Computed values

Compound	Space group	Functional	High-frequency edge of the phonon DOS [1/cm]	Phonon band center [1/cm]	Debye temperature from the mean phonon frequency [K]	Widest phononic band gap [1/cm]	Vibrational zero-point energy [meV per atom]	cv at 298 K [J g⁻¹ K⁻¹]
VAs	Cmcm	DFT-r2SCAN	332	206	394	0	38.2	0.363